## Ba2Cd(BO3)2 (R-3m, No. 166)
r2SCAN results
ρ: 5.61 g/cm^3
energy above the convex hull of competing phases: 8 meV atom⁻¹
cohesive energy: 5.83 eV atom⁻¹